DFT results

[r²SCAN+rVV10] bulk tetragonal (P4mm) BaTiO3, at -2% biaxial strain in its (001) plane (remark: not checked against measurements): spontaneous polarization normal to (001) = 45.0 μC/cm²